Simulation summary

Compound & Functional & Activation energy from the adsorbed reactant [eV] \\
\hline
*CH3NC(CH)O → *CH3NC(C)O + *H over Ru(10-11) & RPBE//rev-vdW-DF2 & 0.62 \\